a mean-field microkinetic model on optB88-vdW//rev-vdW-DF2 (worse than guessing on published processes) predicts that Rh thermal ALD process CpRh(CO)2/N2H4 on Rh(211) (doses: 10 Pa for 2 s then 100 Pa for 10 s, with 5 s purges) (remark: this model missed its lab check; every site acts as a step edge in the model; the precursor already loosens a ligand as it lands; the model has no sink for the precursor's carbon, so any that stays limits growth; no growth of Rh, with solid C favoured; that may be false, as this functional puts deposition too far uphill) has a net Rh GPC at 100 °C of 0.00 atoms/nm².